At the PET-OMAD-S+D3(BJ) (machine-learned potential) level, ordered AgIn0.5Ga0.5SeTe (space group No. 5) (+2% (001) biaxial strain) (remark: without LO-TO splitting) shows a top zone-centre optical mode of 219 1/cm.
At the HSE03 level, MgAuCuSn (space group No. 216) (remark: without LO-TO splitting) shows a top zone-centre optical mode of 199 1/cm.
According to MACE-MPA-0+D3(BJ) (machine-learned potential), Na2TeI6 (space group P-31m) (on the lattice of Ag2TeI6) (remark: without LO-TO splitting) has a top zone-centre optical mode of 174 1/cm.
According to r2SCAN, Ag3NbS3Se (space group R3m) (remark: without LO-TO splitting) has a top zone-centre optical mode of 388 1/cm.
At the PBEsol level, zirconium monogermanide (space group No. 63) (-3% (001) biaxial strain) (remark: without LO-TO splitting) shows a top zone-centre optical mode of 273 1/cm.
At the PET-MAD-S 1.6 (machine-learned potential) level, ordered Cd0.4Hg0.4Zn0.2Se (space group No. 160) (remark: without LO-TO splitting) shows a top zone-centre optical mode of 220 1/cm.
At the r2SCAN level, ordered Cd0.25Hg0.25Zn0.5Te (space group No. 8) (-1% strain applied along the [100] axis) (remark: without LO-TO splitting) shows a top zone-centre optical mode of 178 1/cm.
According to MACE-MPA-0 (machine-learned potential), K2LiSb (space group F-43m) (remark: without LO-TO splitting) has a top zone-centre optical mode of 211 1/cm.